Q: What does HSE06 give for Mg3Cu2Tl in P4/mmm?
A: The calculated band gap is 0.0 eV.

Q: What does LDA give for YWO4 in Cmmm (remark: doubtful: a missing or small moment may come from starting with too little spin, or none)?
A: The density of states within about 0.2 eV of the Fermi level is 0.438 states/eV per atom.

Q: What does r2SCAN give for Ba2BeN2 in I4/mmm (remark: doubtful)?
A: The mean electronic relative permittivity is 5.751 and the long-wavelength refractive index (mean over directions) is 2.398.

As measured, MnAl (τ, P4/mmm) has an ordered moment of 1.94 μB (for Mn).
Task: estimate the LDA result for MnAl in Cmcm.
Answer: density of states within about 0.2 eV of the Fermi level 0.569 states/eV per atom, mean Fermi velocity 3.648 10⁵ m/s, spin polarisation near the Fermi level -15.77 % and largest spin moment on one atom 2.523 μB

Task: estimate the PBEsol result for Fr2AsIBr4 in I4mm.
Answer: hole mass (harmonic mean over directions) 1.533 m_e, shear modulus (Hill average) 5.54 GPa, Young's modulus (Hill average) 14.06 GPa, elastic constant C11 15.86 GPa and elastic constant C12 5.88 GPa

Q: What does PBEsol give for B2 NiMn in Pm-3m (+1.6% uniaxial strain along [110], other dimensions held)?
A: The lowest optical phonon at the zone centre (negative if imaginary) is 244.2 cm⁻¹.

Q: What does r2SCAN give for BaRh2Sn in R-3m (+1.5% uniaxial strain along [0001], other dimensions held)?
A: The calculated band gap is 0.0 eV.

Q: What does OFR2 give for Sc2RuNi in P4/mmm?
A: The density of states within about 0.2 eV of the Fermi level is 0.383 states/eV per atom and the mean Fermi velocity is 4.451 10⁵ m/s.